We ran r²SCAN+D3(BJ) on TiPtTe4 (P2/m) and found that its a is 6.050 Å, its lattice parameter b is 3.944 Å, its lattice parameter c is 6.750 Å, its calculated density is 7.768 g/cm³, its mean NN distance is 2.719 Å and its cell angle beta (conventional cell) is 90.46 deg. We ran r2SCAN on CaCuZn2Se4 (I-42m) (uniaxial strain ε = +2.4% along [110]) and found that its a is 5.812 Å, its lattice parameter c is 11.86 Å, its calculated density is 4.566 g/cm³, its mean NN distance is 2.474 Å, its shortest Cu–neighbor distance in the first coordination shell is 2.407 Å and its longest center-to-vertex distance in the Cu coordination polyhedron is 2.420 Å. We ran r2SCAN on TiMo2Si3C6 (P3m1) and found that its a is 3.153 Å, its lattice parameter c is 16.12 Å, its calculated density is 4.740 g/cm³ and its mean NN distance is 1.934 Å. When UNi4Al (F-43m) is measured, a = 6.81 Å (UNi5 type (AuBe5 type), cubic, X-ray diffraction). We ran r2SCAN on UNi4Al (F-43m) and found that its a is 6.816 Å, its calculated density is 10.48 g/cm³, its mean NN distance is 2.531 Å, its shortest Al–neighbor distance in the first coordination shell is 2.823 Å and its longest center-to-vertex distance in the Al coordination polyhedron is 2.951 Å.